Simulation summary

| compound | symmetry | system | functional | a_iso(¹⁴N) [MHz] | nitrogen-14 anisotropic hyperfine parameter (A∥ − a)/2 [MHz] | C_Q(¹⁴N) [MHz] | η_Q | net unpaired spin inside the atomic Voronoi polyhedron [electrons] | local s-channel spin population (PAW-sphere projection) [electrons] |
|---|---|---|---|---|---|---|---|---|---|
| beta-silicon nitride | P63/m, hexagonal | Ge_Si-v_N associate, charge 0, spin 1/2, on the N site with 3 Si at a mean 1.73 Å, about Cs symmetry, nucleus: N with 3 Si at 1.71 to 1.72 Å, 4.69 Å from the atom with the most spin | HSE06 | 23.7 | 4.24 | -2.07 | 0.21 | 0.082 | 0.008 |